{"compound": "Ta3Mo2CrN6", "space_group": "P3m1", "method": "DFT-LDA", "near-Fermi-level density of states (DOS, window half-width ≈ 0.4 eV) [states/eV per atom]": 0.436}
{"compound": "trigonal In4TeSeS2", "space_group": "P3m1", "system": "neutral Te vacancy defect, 32-atom cell, from the pure elements", "method": "r²SCAN", "remark": "doubtful: it includes the strain energy of another functional's geometry", "E_f [eV]": 1.44}
{"compound": "Nb3Bi", "space_group": "Pm-3n", "method": "PET-OMat-S (machine-learned potential)", "volume per atom [Å^3/atom]": 19.6}
{"compound": "hexagonal NbWS2Te2", "space_group": "P-6m2", "method": "rev-vdW-DF2", "near-Fermi-level density of states (DOS, window half-width ≈ 0.4 eV) [states/eV per atom]": 0.512}
{"compound": "trigonal ordered Sn0.5Ge0.5", "space_group": "P3m1", "method": "GGA-PBEsol", "cell length a [Å]": 4.316, "lattice parameter c [Å]": 14.22}
{"compound": "trigonal BiAlS3", "space_group": "P3m1", "method": "PBE+D4", "volume per atom [Å^3/atom]": 23.6}
{"compound": "hexagonal In2GaAlO6", "space_group": "P-6m2", "system": "neutral In vacancy defect, 30-atom cell, from the pure elements", "method": "GGA-PBEsol", "E_f [eV]": 8.97}
{"compound": "tetragonal ordered Al0.25Ga0.75P", "space_group": "P-42m", "system": "C on the P site, under +2.4% of biaxial strain in the (001) plane, 1 in 16", "method": "GGA-PBEsol", "cell length a [Å]": 5.576, "lattice parameter c [Å]": 5.204, "average distance from the dopant site to its 4 nearest neighbors [Å]": 2.028, "relative variation of the volume per atom [%]": -2.275}
{"compound": "rock-salt NaCl", "space_group": "Fm-3m", "system": "Br substituting for Cl, 1 in 27", "expt.": "undoped NaCl (rock-salt, Fm-3m): band gap = 8.5 eV (approximate)", "method": "PBE0", "computed largest energy gap near the Fermi level [eV]": 7.105, "computed HOMO-LUMO gap [eV]": 7.105}
{"compound": "CdGeO3", "space_group": "R-3c", "system": "(11-20) surface, 10.6 Å film", "method": "r²SCAN", "remark": "doubtful: the cells may differ in a second way, such as a distortion that only some of them made, so their differences needn't come from the stated change", "⟨d_NN⟩ [Å]": 1.912, "z_max − z_min of the slab's atomic positions [Å]": 10.23, "shortest interatomic distance d_min [Å]": 1.782}
{"compound": "rhombohedral Tl3AsSe3", "space_group": "R3m", "system": "Ge on the Tl site, 1 in 12", "method": "r²SCAN", "cell length a [Å]": 9.981, "lattice parameter c [Å]": 7.316, "average distance from the dopant site to its 3 nearest neighbors [Å]": 2.564, "relative variation of the volume per atom [%]": -1.402}
{"compound": "orthorhombic CoNi3Si8", "space_group": "Cmmm", "system": "As on the Si site (next to 2 Co, 2 Ni and 6 Si), 1 in 16", "method": "GGA-PBEsol", "near-Fermi-level density of states (DOS, window half-width ≈ 0.4 eV) [states/eV per atom]": 0.254}